1. diamond-cubic Ge, copper at a substitutional site, at the measured lattice, charge -2, spin 1/2, about Cs symmetry, nucleus: Ge with 1 Cu at 2.30 Å and 3 Ge at 2.43 to 2.47 Å, 3.73 Å from the atom with the most spin, mean of 2 alike: PBEsol on HSE06 geometries (remark: probably depends on the cell's size; sensitive to the k-mesh; the isotropic part lacks core polarization) isotropic ⁷³Ge hyperfine constant -13.5 MHz, ⁷³Ge dipolar hyperfine constant T (A∥ = a_iso + 2T) -1.62 MHz
2. rutile GeO2, silicon-vacancy pair (Si(Ge)–V(Ge)), charge -3, spin 1/2, about C1 symmetry, nucleus: Ge with 6 O at 1.88 to 1.93 Å, 3.16 Å from the atom with the most spin: r2SCAN on HSE06 geometries (remark: the isotropic part lacks core polarization) isotropic ⁷³Ge hyperfine constant 2.53 MHz, ⁷³Ge dipolar hyperfine constant T (A∥ = a_iso + 2T) -0.10 MHz